{"compound": "low-density amorphous InGaZnO₄ (4.75 g/cm³)", "system": "random O atom, no defects", "method": "LAK with a full core hole on r2SCAN geometries", "remark": "such values missed their lab check; a learned potential made the glass", "O K-edge onset (σ = 0.25 Mb, 1 eV broadening, calibrated to expt. ZnO peak, avg. of 64 sites) [eV]": 531.78, "onset energy E_onset of the O K absorption edge at 0.25 Mb (smallest of 64 site values, 1 eV broadening, calibrated against the measured ZnO peak) [eV]": 530.34, "64-site maximum of the O K-shell photoabsorption threshold Eth (0.25 Mb crossing, 1 eV smearing, calibrated to the experimental ZnO peak position) [eV]": 533.27, "SD (1σ) of the O K-edge XANES onset energy over 64 sites [eV]": 0.54, "O K-edge absorption onset averaged over the 7 sites bonded to 2 Ga and 1 Zn (0.25 Mb threshold, 1 eV broadening, calibrated to the measured ZnO peak) [eV]": 532.44, "O K-edge absorption onset averaged over the 9 sites bonded to 2 In and 1 Ga (0.25 Mb threshold, 1 eV broadening, calibrated to the measured ZnO peak) [eV]": 531.55}
{"compound": "gallium zinc oxide (amorphous, 2 Ga per 1 Zn)", "system": "O atom (neighbours Ga at 1.84 Å (which has 4 O), Ga at 1.86 Å (5 O), Ga at 1.96 Å (5 O)), melt-quench model no. 8, without defects, 1 eV smearing, energy calibration from the experimental ZnO peak position", "method": "r2SCAN with a full core hole", "remark": "such values missed their lab check; a learned potential made the glass", "photon energy at which the O K-edge absorption cross section first reaches 0.25 Mb [eV]": 533.15, "center of mass of the O K-edge XAS spectrum between 528 and 548 eV [eV]": 539.06, "1st peak energy in O K-XANES (of 3 peaks) [eV]": 535.0, "position of the 2nd of 3 oxygen K-edge absorption peaks [eV]": 538.9, "photon energy at the 3rd of 3 O K-edge absorption maxima [eV]": 544.1}